MnI2·2H2O (Cm) was studied in r²SCAN+rVV10, where its cell volume per atom equals 18.0 Å3/atom.